First-principles data

AlGa<sub>2</sub>Pt<sub>2</sub> (P-3m1) by DFT (r2SCAN) -> shear modulus 60 GPa, Young's modulus 160 GPa
Sn<sub>2</sub>Ca<sub>3</sub>O<sub>7</sub> (Cmc2<sub>1</sub>) by r2SCAN0 -> theoretical least direct gap 5.91 eV, density 5.08 g/cm³, energy above competing phases 23 meV/atom
AgLa<sub>5</sub>S<sub>8</sub> (I-4), temperature: 300 by PET-MAD, anharmonic (SCPH), static frequency at 300 K, on a structure that the potential relaxed and DFT didn't -> static frequency of the lowest optical mode at Γ at 300 K by SCPH in a learned potential 25 cm⁻¹
perovskite VDyO<sub>3</sub> by DFT (r2SCAN) -> density 7.77 g/cm³, energy above competing phases -50 meV/atom